First-principles data

1. CdMnTe2 in P-3m1: PET-OMat-S (machine-learned potential) volume per atom 27 Å^3/atom
2. Rb3NaH4 in C2: PET-MAD-S 1.6 (machine-learned potential) volume per atom 23 Å^3/atom
3. AlInP2 in R3m, +1.2% [11-20] uniaxial strain: LDA volume per atom 22 Å^3/atom
4. Al2YLaO6 in I-42m, ε_biax = -0.5% in the (001) plane: r2SCAN volume per atom 10 Å^3/atom